Calculated properties

AgScSCl2 (P21/m) was studied in r²SCAN, where its ρ equals 3.55 g/cm3, its energy relative to competing phases equals 52 meV atom⁻¹ and its energy of cohesion equals 4.15 eV per atom.